Simulation summary

Compound  Case  Method  Remark  Quadrupole coupling C_Q of ¹⁷O [MHz]
a-InGaZnO4 (cooling rate 270 K/ps)  O atom (bonded to 1 Ga and 3 Zn at 1.83 to 2.15 Å), pristine structure from quench run 8  HSE06 on r2SCAN geometries  such values missed their lab check; a learned potential made the glass  -3.25